First-principles data

With PBE, we obtain for a tin atom occupying a silicon lattice site (next to 4 Al, 1 Si and 5 W) in W2AlSi3 (P4mm, no. 99) (1 in 12) a substitution energy of 1.7 eV.
Calculations on Al substituting for Si in PbSiC2 (P-4m2) (1 in 8) with PBE+D3(BJ) (remark: doubtful: it includes the strain energy of another functional's geometry) yield a substitution energy of 0.6 eV.
With MACE-MPA-0 (machine-learned potential), we obtain for Ta substituting for Nb in NbWS4 (P-6m2) (1 in 4) (remark: doubtful: it includes the strain energy of another functional's geometry) a substitution energy of -0.3 eV.
Calculations on a nickel atom occupying a lithium lattice site (site 1 of 2) in ordered LiTa0.5Nb0.5O3 (R3, no. 146) (1 in 8) with r²SCAN yield a substitution energy of 3.9 eV.
Calculations on a tin atom occupying a gallium lattice site in InGaO3 (P6_3/mmc, no. 194) (1 in 6) with LDA (remark: doubtful: it includes the strain energy of another functional's geometry) yield a substitution energy of 1.9 eV.
Calculations on an arsenic atom occupying a sulfur lattice site (next to 3 Ta) in TaWS2Se2 (P3m1, no. 156) (1 in 8) with PBE+D3(BJ) yield a substitution energy of 2.3 eV.
Calculations on a phosphorus atom occupying a tellurium lattice site (next to 1 Cd and 3 Mn) in CdMnTe2 (Cm, no. 8) (1 in 16) with PBEsol yield a substitution energy of 0.9 eV.
With LDA, we obtain for a bromine atom occupying a selenium lattice site (site 2 of 2) in KSbSe2 (P2/c, no. 13) (1 in 16) (remark: doubtful: it includes the strain energy of another functional's geometry) a substitution energy of -1.0 eV.
Calculations on a titanium atom occupying a tantalum lattice site (8-fold site) in Ta2Se (P4/nmm, no. 129) (1 in 16) with r²SCAN+D3(BJ) yield a substitution energy of -1.2 eV.
With rev-vdW-DF2, we obtain for a palladium atom occupying a lithium lattice site in LiNbO3-type lithium tantalate (1 in 8) (remark: doubtful: it includes the strain energy of another functional's geometry) a substitution energy of 5.5 eV.
Calculations on a hafnium atom occupying a tantalum lattice site in ordered Ta0.5Nb0.5Co3 (P4/mmm, no. 123) (1 in 4) with PBEsol yield a substitution energy of 0.0 eV.
With PBE, we obtain for an indium atom occupying a cadmium lattice site in ordered Mg0.25Cd0.25Zn0.5O (Pmm2, no. 25) (under -3% of biaxial strain in the (100) plane ({100} on the underlying tetragonal axes), 1 in 4) (remark: doubtful: it includes the strain energy of another functional's geometry) a substitution energy of -0.5 eV.
With PBE, we obtain for O substituting for N in rock-salt HfN (Fm-3m) (1 in 16) a substitution energy of -1.0 eV.
Calculations on an antimony atom occupying a bismuth lattice site (7-fold site) in MnBi2Se4 (P-1, no. 2) (1 in 8) with PBEsol (remark: not the ground state) yield a substitution energy of 0.3 eV.
With LDA, we obtain for a germanium atom occupying an antimony lattice site in ordered AlP0.5As0.25Sb0.25 (R3m, no. 160) (1 in 4) (remark: doubtful: it includes the strain energy of another functional's geometry) a substitution energy of 0.3 eV.
Calculations on a niobium atom occupying a vanadium lattice site in Ti2TaVSi4 (Pmm2, no. 25) (1 in 4) with MACE-MPA-0 (machine-learned potential) yield a substitution energy of -0.2 eV.
Calculations on a carbon atom occupying a nitrogen lattice site (site 1 of 2) in beta-silicon nitride (P6_3/m, no. 176) (1 in 24) with MACE-MPA-0 (machine-learned potential) yield a substitution energy of 2.9 eV.
With r²SCAN, we obtain for a lanthanum atom occupying a zirconium lattice site in ordered Hf0.5Zr0.25Ti0.25O2 (I-42m, no. 121) (1 in 4) (remark: doubtful: it includes the strain energy of another functional's geometry) a substitution energy of 3.3 eV.
With PET-OMat-S (machine-learned potential), we obtain for a tungsten atom occupying a molybdenum lattice site in MoRu2Al (Fm-3m, no. 225) (1 in 8) a substitution energy of -0.1 eV.
Calculations on an antimony atom occupying a tin lattice site in SnGe4Si (P3m1, no. 156) (1 in 4) with PBE (remark: doubtful: it includes the strain energy of another functional's geometry) yield a substitution energy of 0.4 eV.
Calculations on a zirconium atom occupying a thorium lattice site in ThBiSe (P4/nmm, no. 129) (1 in 8) with r²SCAN yield a substitution energy of 1.8 eV.
With PET-OMAD-S+D3(BJ) (machine-learned potential), we obtain for a sulfur atom occupying a selenium lattice site (site 3 of 4) in ordered InTe0.5Se0.5 (P1, no. 1) (1 in 8) a substitution energy of -0.3 eV.
Calculations on a gallium atom occupying a zinc lattice site (site 5 of 6) in ordered Mg0.25Zn0.75O (P3m1, no. 156) (1 in 18) with PBEsol yield a substitution energy of -0.3 eV.
Calculations on a chlorine atom occupying a sulfur lattice site in Mg3SSeTe (Imm2, no. 44) (1 in 5) with revTPSS (remark: doubtful: it includes the strain energy of another functional's geometry) yield a substitution energy of 1.5 eV.